PET-OMat-S (machine-learned potential) gives the (100) surface plane of tetragonal intermetallic TiZnBi [I4/mmm] (t_film = 12.5 Å) a surface energy of 0.9 J/m².
DFT-r2SCAN gives the (001) surface plane of monoclinic aluminum oxide [C2/c] (t_film = 11.6 Å) a surface energy of 1.6 J/m². Measurements on Al2O3 (phase not stated) find a mean surface energy of 0.905 J/m² (polycrystal).
DFT-r2SCAN predicts that the (010) surface plane of orthorhombic intermetallic SrMgSn [Pnma] (t_film = 9.7 Å) has a surface energy of 0.8 J/m².
DFT-r2SCAN gives the (0001) surface plane of hexagonal intermetallic Ti₄Al₃ [P6₃/m] (t_film = 11.2 Å) a surface energy of 1.9 J/m².